Simulation summary

We ran r2SCAN+SOC on scandium monogermanide [Cmcm, orthorhombic] (geometry optimized at the r²SCAN level, axis convention c < a < b) and found that its Sharvin conductance per unit area through the (111) plane is 0.562 ×10¹⁵ S/m². We ran harmonic transition-state theory on RPBE//rev-vdW-DF2 on CHC(O)CHCO(a) → CC(O)CHCO(a) + H(a) on the Ru(10-11) facet and found that its log₁₀ of the forward rate constant kf (s⁻¹) at 200 °C is 8.3, its log₁₀ of the forward rate constant kf (s⁻¹) at 300 °C is 9.2, its log₁₀ of the forward rate constant kf (s⁻¹) at 400 °C is 9.9 and its base-10 logarithm of the per-site reverse rate constant in s⁻¹ at 300 °C and unit coverages is 5.7. When the gas-phase dissociative ionization e⁻ + Ru(allyl)2(CO) → Ru(allyl)(CO) + allyl⁺ + 2 e⁻ is calculated with r2SCAN-D4//ωB97X-D3(BJ) (remark: not checked against measurements), the reaction threshold energy from thermochemistry at 0 K is 11.14 eV. We ran r2SCAN+rVV10 with HSE06 band edges on germanium replacing sulfur in 3R-molybdenum(IV) sulfide (substitutional site 3a, coordination number 3 with Mo ligands, mean bond length at the site 2.40 Å) (remark: such peaks were too low in GaN) and found that its luminescence peak if a centre of charge -2 captures a hole radiatively is 0.82 eV.